{"formula": "amorphous InGaZnO4 of low density (5.24 g/cm³)", "case": "O atom (bonded to 1 In, 1 Ga and 2 Zn at 1.85 to 2.51 Å), defect-free, quenched sample 6", "xc": "r2SCAN with semicore states", "remark": "such values missed their lab check; a learned potential made the glass", "NQCC C_Q for ¹⁷O [MHz]": 1.51}
{"formula": "amorphous SiO2 surface carrying 4.1 × 10¹⁴ OH/cm²", "case": "band of the O-H stretch of hydrogen-bonded OH bonded to Si (the highest in wavenumber of 3 such; one mode per cell) at the reacting site after the step O-H* + SiMe2(NMe2)2 → O-SiMe(NMe2)2* + CH4, 1.5 nm² cell", "xc": "r2SCAN+rVV10", "remark": "such values missed their lab check in r2SCAN+rVV10; one small patch, and a learned potential made the glass; the product may have lower forms", "harmonic frequency ω [1/cm]": 3458, "harmonic frequency with H replaced by D [1/cm]": 2518}